Calculated properties

crystal & system & theory & number of hydrogen bonds accepted from outer-sphere water molecules \\
\hline
[WO(C$_{3}$H$_{4}$O$_{3}$)(OH)$_{2}$(H$_{2}$O)] in aqueous solution & octahedral, singlet, ligand bound by 1 alcohol O and 1 carboxyl O; ligand, in any protonation state: L-lactate & B3LYP-D4/C-PCM with 12 explicit outer waters & 5 \\